Np3URb3S8 in R-3m, rhombohedral by r2SCAN+rVV10 -> U-site μ_spin magnitude (incl. SOC) 2.02 μ_B, Np-site μ_spin magnitude (incl. SOC) 3.44 μ_B, total spin mag. moment incl. SO coupling 13.49 μB per formula unit
C2H12Cl4N4O2OsS2 in P-4, tetragonal by r2SCAN+rVV10 -> Os-site μ_spin magnitude (incl. SOC) 0.97 μ_B